DFT results

With v2-sregTM, we obtain for a N$_{i}^{×}$ center in Ta$_2$CN (space group P$\bar{6}$m2) (32-atom host supercell) a DOS within ~0.4 eV of E$_F$ of 0.313 states/eV per atom. Calculations on a v$_{Zn}^{×}$ center in HfAgZn (space group I4mm) (27-atom cell, μ$_i$ = μ$_i$(pure element)) with vdW-DF-C09 (remark: doubtful: it includes the strain energy of another functional's geometry) yield an E$_{form}$ of 1.95 eV. Calculations on the (100) surface of Ag3Cu4 (space group I4/mmm) (4.2 Å film) with GGA-PBEsol yield a DOS within ~0.2 eV of E$_F$ of 0.275 states/eV per atom. With r²SCAN, we obtain for Pt$_3$Ni$_5$ (space group C2/m) a DOS within ~0.4 eV of E$_F$ of 0.959 states/eV per atom, a spin polarization near the Fermi level of -57.24 % and a highest spin magnetic moment among all atomic sites of 0.931 Bohr magnetons. Calculations on MoCo$_3$(100) surface (space group Pmmn) (slab thickness = 8.0 Å) with EAM (force field) yield a surface formation energy of 1.82 J/m2. Calculations on TaV3Co2 (space group Fmm2) with SOGGA11 yield a DOS within ~0.4 eV of E$_F$ of 1.290 states/eV per atom and a ΔE$_{mix}$ vs. I4/mcm Ta$_2$Co and I4/mcm V$_2$Co of 18.82 meV atom⁻¹. With GGA-PBEsol, we obtain for Ru$_5$Rh (space group Cm) a DOS within ~0.2 eV of E$_F$ of 0.836 states/eV per atom. Calculations on a neutral N vacancy (next to 1 Ti and 5 Zr) in Zr3TiN4 (space group I4/mmm) (32-atom cell) with HISS yield a DOS within ~0.4 eV of E$_F$ of 0.301 states/eV per atom. Calculations on Zr8Sn2C4SbAs (space group Imm2) with r²SCAN yield a DOS within ~0.4 eV of E$_F$ of 0.384 states/eV per atom and a ΔE$_{mix}$ vs. P$\bar{6}$m2 Zr$_4$SnC$_2$Sb and P$\bar{6}$m2 Zr$_4$SnC$_2$As of 18.94 meV atom⁻¹. With HISS, we obtain for a S$_{Sn}^{×}$ center (next to 3 S and 3 Te) in TiSn$_3$S$_4$Te$_4$ (space group Cm) (24-atom host supercell) a calculated largest gap near E$_F$ of 0.274 eV and a calculated gap between the highest occupied and lowest unoccupied levels of 0.274 eV. Calculations on the (10-11) surface of BaBi2O6 (space group P-31m) (7.4 Å film) with r2SCAN+rVV10 yield an E$_{vac}$ − E$_{CBM}$ of 4.99 eV. Calculations on a (11-20) film of Mo2C (about 10 Å thick, with Cr for the outermost Mo) with HSE yield a DOS within ~0.2 eV of E$_F$ of 0.422 states/eV per atom and a spin polarization near the Fermi level of -1.67 %. Calculations on LaRuCoB$_2$(100) surface (space group I$\bar{4}$m2) (slab thickness = 11.3 Å) with BLYP yield a calculated band gap E$_g$ of 0.00 eV. Calculations on a neutral V-on-S antisite in CsVS2O8 (space group P-3) (36-atom cell) with r²SCAN yield a net spin magnetic moment per cell of 5 Bohr magnetons and a highest spin magnetic moment among all atomic sites of 1.543 Bohr magnetons. Calculations on U$_2$N$_2$ICl (space group P4mm) with HSE yield a total magnetic moment per atom of 0.67 Bohr magnetons per atom. Calculations on Sr$_5$Nb$_2$V$_2$O$_{15}$ (space group P3m1) with r2SCANh yield a calculated band gap E$_g$ of 2.72 eV.